Compound; Symmetry; Theory; Resistivity times mean free path along worst axis [×10⁻¹⁶ Ω m²]
BaRh5Si3; Cmcm; DFT-r2SCAN; 24.5
monoclinic Pd3Cu7; C2/m; DFT-r2SCAN; 12.0
tetragonal W6MoCr; P4/mmm; DFT-r2SCAN; 9.89
tetragonal Y2Ru3PtSi4; P-4m2; DFT-r2SCAN; 19.2
trigonal CaAgAu2Zn2; P-3m1; DFT-r2SCAN; 20.2
tetragonal LaMgFeAl2; P4/mmm; DFT-r2SCAN; 34.1
orthorhombic Sc5TiNi6; Immm; DFT-r2SCAN; 11.7
La6Sb2AsSe3; C2/m; r2SCAN+rVV10; 29.1
Sr3Ca4Au4; Immm; DFT-r2SCAN; 26.0
tetragonal LaHfPd2; P4/mmm; DFT-r2SCAN; 17.7
monoclinic Au2ZnGa8; C2/m; DFT-r2SCAN; 16.6
Sr2Ir2Ge2B; C2/m; DFT-r2SCAN; 78.4